Calculations on (0001)-oriented wurtzite Al₀.₆₇Sc₀.₃₃N between short-circuited titanium-terminated TiN(111) electrodes (8 cation planes thick, ordered alloy with zigzag chains of the rarer cation, rock-salt TiN strained to fit the film, single domain, with Mg in place of all the outermost cations at its top interface, polarized toward the top interface, at the interface that the polarization points toward) with r²SCAN+rVV10 (remark: not checked against measurements; the electrode is strained by up to 5.6%; an interface reacted; the film reconstructed here) yield an areal density of contacts from the film's N to the electrode's Ti of 32.6 per nm², a shortest length of contacts from the film's N to the electrode's Ti of 1.95 Å, a mean length of contacts from the film's N to the electrode's Ti of 2.00 Å, an areal density of contacts from the film's Mg to the electrode's Ti of 32.6 per nm², a shortest length of contacts from the film's Mg to the electrode's Ti of 2.92 Å and a mean length of contacts from the film's Mg to the electrode's Ti of 3.04 Å.